DFT results

MgIrPt2 in P4/mmm by DFT-r2SCAN → ρ 16.90 g cm⁻³, formation energy ΔEcp relative to the most competing phases 116 meV per atom, energy of cohesion 5.47 eV per atom, DOS at EF 0.76 per eV per atom
Ba2RhPt in P-3m1 by DFT-r2SCAN → ρ 7.86 g cm⁻³, energy of cohesion 4.32 eV per atom, DOS at EF 0.396 per eV per atom
ThCu2Sn2 in I4/mmm, non-spin-polarized by r2SCAN+rVV10 → ρ 9.55 g cm⁻³, energy of cohesion 4.66 eV per atom, DOS at EF 0.335 per eV per atom
ZrGeSb in P4/nmm by r2SCAN+rVV10 → ρ 7.53 g cm⁻³, formation energy ΔEcp relative to the most competing phases -15 meV per atom, energy of cohesion 4.94 eV per atom, DOS at EF 0.31 per eV per atom
Zr5SiSb3 in P63/mcm, non-spin-polarized by DFT-r2SCAN → ρ 7.47 g cm⁻³, energy of cohesion 5.42 eV per atom, DOS at EF 0.42 per eV per atom
Nb4PtSiSb2 in I4/mcm by DFT-r2SCAN → ρ 9.79 g cm⁻³, formation energy ΔEcp relative to the most competing phases 147 meV per atom, energy of cohesion 5.58 eV per atom, DOS at EF 0.54 per eV per atom
LaRhCuSn2 in P4/nmm by DFT-r2SCAN → ρ 8.27 g cm⁻³, formation energy ΔEcp relative to the most competing phases 11 meV per atom, energy of cohesion 4.60 eV per atom, DOS at EF 0.47 per eV per atom
Mg2Au3PaO6 in C2/m by DFT-r2SCAN → ρ 9.52 g cm⁻³, formation energy ΔEcp relative to the most competing phases 33 meV per atom, energy of cohesion 5.21 eV per atom
Cu3ZnTe4 in P-3m1 by DFT-PBE → ρ 5.75 g cm⁻³, formation energy ΔEcp relative to the most competing phases 55 meV per atom, energy of cohesion 2.78 eV per atom, DOS at EF 0.51 per eV per atom
LiPb2F5 in C2/m by DFT-r2SCAN → ρ 7.11 g cm⁻³, formation energy ΔEcp relative to the most competing phases 58 meV per atom, energy of cohesion 4.10 eV per atom
Tb2HfN2S2 in R3m by DFT-r2SCAN → ρ 7.62 g cm⁻³, formation energy ΔEcp relative to the most competing phases 65 meV per atom
Ta2N2Se in P-3m1 by r2SCAN+rVV10 → ρ 11.29 g cm⁻³, energy of cohesion 6.82 eV per atom, DOS at EF 0.33 per eV per atom
TiTaS4 in C2/m by r2SCAN+rVV10 → ρ 5.10 g cm⁻³, formation energy ΔEcp relative to the most competing phases -5 meV per atom, energy of cohesion 5.63 eV per atom, DOS at EF 0.37 per eV per atom
CaMg2S3 in P-3m1 by r2SCAN+rVV10 → ρ 2.67 g cm⁻³, formation energy ΔEcp relative to the most competing phases 27 meV per atom, energy of cohesion 4.45 eV per atom
BaInGeH in P-3m1 by r2SCAN+rVV10 → ρ 5.72 g cm⁻³, formation energy ΔEcp relative to the most competing phases 6 meV per atom, energy of cohesion 3.40 eV per atom
ScBH in R-3m by DFT-r2SCAN → ρ 3.34 g cm⁻³, formation energy ΔEcp relative to the most competing phases 56 meV per atom, energy of cohesion 4.95 eV per atom, DOS at EF 0.28 per eV per atom